First-principles data

Calculations on CsYCdSe₃ [Cmcm] with r2SCAN with independent particles and HSE06's gap yield a high-frequency dielectric constant ε_∞ in the independent-particle approximation of 5.19, an Abbe coefficient of 11.4, a polarization anisotropy of the absorption onset of 0.08 eV, a photovoltaic efficiency limit for an absorber thickness of 500 nm of 2.9 % and an α at λ = 589 nm of 0.00 per μm. Calculations on gamma-MnS [P63mc] with r2SCAN+rVV10 yield a conduction-band effective mass of 1.98 m0. With r2SCAN+rVV10, we obtain for GePBr7 [R3] an E_form of -0.40 eV/atom. With Boltzmann equation in PET-MAD, on a structure that the potential relaxed and DFT didn't, we obtain for CaIBr [P21/c] (temperature: 300) a mean LTC at 300 K (phonon Boltzmann equation, machine-learned force field) of 0.91 W/m·K, a lattice thermal conductivity along the most conductive direction at 300 K from the Boltzmann transport equation with a machine-learned potential of 1.00 W/m·K, a Boltzmann-transport lattice thermal conductivity κ_l along the poorest-conducting direction at 300 K from a machine-learned force field of 0.78 W/m·K, a highest-to-lowest directional ratio of lattice thermal conductivity κ_l at 300 K obtained by solving the BTE with a machine learning potential (MLP) of 1.28, a MLIP-BTE average κ_lat at 300 K with no isotope scattering of 0.91 W/m·K and a mean ratio of phonon linewidth to phonon frequency at 300 K from the Boltzmann equation with MLIP force constants of 5.2 %. With r2SCAN+rVV10, we obtain for RbBr₂ [I4/mmm] a theoretical density of 3.56 g/cm^3, a formation energy ΔE_cp relative to the most competing phases of 30 meV/atom and a cohesive energy E_c of 2.61 eV/atom. With r2SCAN meta-GGA, we obtain for FeSe₂ [Pa3̄] (remark: without LO-TO splitting) a highest Γ-point phonon frequency of 309 cm^-1. Calculations on ordered K₀.₅Na₀.₅TlCl₃ [R3] with r2SCAN, of the electrons alone, at long wavelengths yield a birefringence δ of 0.016 and a refractive index n of 1.803. With r2SCAN meta-GGA, we obtain for NbNiP₂ [Pnma] a current spin polarization (I_maj − I_min)/(I_maj + I_min) of 0.0 %, a minimum plasma frequency over all directions of 2.42 eV, an ω_p (maximum over directions) of 3.03 eV, a ρ × λ of 26.2 10⁻¹⁶ Ω m², a best-axis ρλ product of 22.6 10⁻¹⁶ Ω m² and a resistivity scaling figure of merit ρ_0 × λ (worst axis) of 31.4 10⁻¹⁶ Ω m². With r2SCAN meta-GGA, we obtain for Ti₃O [R3̄c] a theoretical density of 4.84 g/cm^3, a formation energy ΔE_cp relative to the most competing phases of -12 meV/atom and an electronic DOS g(E_F) of 0.43 per eV per atom. With HSE06+D3, we obtain for Cs₂PbI₂Br₂ [I4/mmm] a volume of 45.6 Å³/atom. Calculations on K₂PbCl₆ [P3̄] with r2SCAN+rVV10 yield an E_form of -1.57 eV/atom. With r2SCAN+rVV10, we obtain for NaCdF₃ [R3c] a theoretical density of 4.58 g/cm^3, a formation energy ΔE_cp relative to the most competing phases of 33 meV/atom and a cohesive energy E_c of 3.70 eV/atom. Calculations on ZrGe₂O₆ [P3̄1m] with r2SCAN+rVV10 yield a volume of 10.4 Å³/atom. With vdW-DF3-opt2, we obtain for ThTe₂I₂ [C2/m] a magnetic moment of 0.00 μ_B/atom. Calculations on Y₃Pt [Pnma] with r2SCAN meta-GGA yield a magnetic moment of 0.14 μ_B/atom. Calculations on antiperovskite Ti₃TlC with PBEsol with the coupling to phonons yield an electronic heat capacity coefficient γ_el of 12.37 mJ/(mol K²).